Computed values

Cl on S's site near the interface of amorphous HfO2 on monolayer MoS2 (1.3 Å into the monolayer MoS2 from interface 1) was studied in HISS (remark: one site in one model; a metastable level in HSE06; includes a wider rearrangement of the stack; a broken-symmetry spin state; its depth differs with its charge; the same calculation in HSE06 missed its lab check), where its thermodynamic charge transition level ε(-1/-2) relative to the valence band maximum of monolayer MoS2 equals 1.38 eV. WAlB [Cmcm] was studied in r2SCAN with spin–orbit coupling + Boltzmann transport (remark: the same calculation in r2SCAN missed its lab check), where its a-axis phonon-limited resistivity at 373 K equals 18.5 micro-ohm cm, its ρph along the b axis at 373 K equals 90.1 micro-ohm cm, its ρc(373 K), phonon-limited equals 32.4 micro-ohm cm and its phonon-limited electrical resistivity at 373 K, averaged over directions equals 31.3 micro-ohm cm. Within r2SCAN + T-matrix and Boltzmann transport, tin at the carbon position in 3C-silicon carbide [F-43m, cubic] (neutral, 1e20 defects/cm³) (remark: this method missed its lab check; may not be converged in the phonon mesh) is found to have a κ_lat(200 K) of 232 W/(m K), a κ_lat(400 K) of 149 W/(m K) and a κ_lat(600 K) of 111 W/(m K). Within HSE06, V_Si near SiO2/4H-SiC on the polar (0001) and (000-1) faces (1.3 Å into the 4H-SiC from interface 2, the C face, (000-1), of 4H-SiC against SiO2, at a site bonded to 4 C) (remark: one site in one model; one charge is only metastable; the defect moves or rebonds away from this site; this method missed its lab check) is found to have a vertical charge transition level (charge -1 to -2) above the valence-band maximum of 4H-SiC of 3.98 eV, a reorganization energy in the final charge state, q = -1 → -2 of 0.49 eV, a vertical charge transition level (charge -2 to -1) above the valence-band maximum of 4H-SiC of 2.56 eV, a reorganization energy in the final charge state, q = -2 → -1 of 0.94 eV and a ΔQ = (Σ mi ΔR_i²)^½ between charge states -1 and -2 of 1.5 amu^½ Å.